Simulation summary

CrB-type YCo in Cmcm, No. 63 by r²SCAN => logarithmic volume derivative of the magnetic moment 1.14, bulk modulus 67.8 GPa